{"formula": "monoclinic NaMg2AlTe4", "sg": "No. 7", "xc": "the study of doping limits (r2SCAN+rVV10, against HSE06's band edges)", "p-type doping limit above the valence-band top [eV]": 1.06, "n-type doping limit below the conduction-band bottom [eV]": 0.78, "lower doping limit [eV]": 0.78}
{"formula": "orthorhombic AgHgVO4", "sg": "No. 62", "xc": "the study of doping limits (r2SCAN, against HSE06's band edges)", "p-type doping limit above the valence-band top [eV]": 1.05, "n-type doping limit below the conduction-band bottom [eV]": 1.56, "lower doping limit [eV]": 1.05}
{"formula": "orthorhombic SiC", "sg": "No. 58", "xc": "the study of doping limits (r2SCAN, against HSE06's band edges)", "p-type doping limit above the valence-band top [eV]": -0.59, "n-type doping limit below the conduction-band bottom [eV]": -0.82, "higher doping limit [eV]": -0.59}
{"formula": "cubic Ge6Si3P4S12", "sg": "No. 215", "xc": "the study of doping limits (r2SCAN, against HSE06's band edges)", "p-type doping limit above the valence-band top [eV]": 1.02, "n-type doping limit below the conduction-band bottom [eV]": 0.96}
{"formula": "Sb3AsS4Br3Cl", "sg": "P1", "xc": "the study of doping limits (r2SCAN+rVV10, against HSE06's band edges)", "p-type doping limit above the valence-band top [eV]": 0.84}
{"formula": "rhombohedral TlScO3", "sg": "No. 161", "xc": "the study of doping limits (r2SCAN, against HSE06's band edges)", "p-type doping limit above the valence-band top [eV]": 0.96, "n-type doping limit below the conduction-band bottom [eV]": -0.51}
{"formula": "tetragonal Be4ThO6", "sg": "No. 121", "xc": "the study of doping limits (r2SCAN, against HSE06's band edges)", "p-type doping limit above the valence-band top [eV]": 0.66}
{"formula": "tetragonal Mg30HgZnSe31", "sg": "No. 99", "xc": "the study of doping limits (r2SCAN+rVV10, against HSE06's band edges)", "p-type doping limit above the valence-band top [eV]": 0.84, "n-type doping limit below the conduction-band bottom [eV]": 1.15, "lower doping limit [eV]": 0.84}